DFT results

Within DFT-r2SCAN, orthorhombic Mn-Fe-Co compound MnFe6Co5 (space group Cmmm) is found to have a shear modulus of 100 GPa and an elastic modulus of 254 GPa.
Within r²SCAN+rVV10, tetragonal Al2SiSe (space group I-42d) is found to have a shear modulus of 36 GPa and an elastic modulus of 91 GPa.